Computed values

compound; space group; system; theory; remark; result; expt.
L12 Pt₃Zn; -; -; PET-OMat-S (machine-learned potential); without LO-TO splitting; highest-frequency Γ mode without LO–TO splitting 183 cm⁻¹; -
CaGe₂; No. 139; -; PET-OMat-S (machine-learned potential); -; "GH 11.10 GPa; isotropic Young's modulus in the Voigt–Reuss–Hill (VRH) scheme 31.04 GPa; total-energy difference E − E_R-3m 186.5 meV/atom; ν (Hill average) 0.398; longitudinal acoustic velocity (polycrystalline average) 3.801 km s⁻¹; vt (polycrystal) 1.563 km s⁻¹"; -
SrRuO₃; No. 123; -; GGA-PBE; -; net magnetic moment μ 0.00 μ_B/atom; SrRuO3 (GdFeO3-type orthorhombic perovskite, Pnma): saturation moment per atom 0.32 μB (approximate)
FeCo₅Pt₆; No. 65; +3% equibiaxial strain in (001); GGA-PBE; -; "distance from platinum to the furthest atom in its first coordination sphere 2.794 angstrom; lattice strain perpendicular to the (001) planes -1.533 %"; -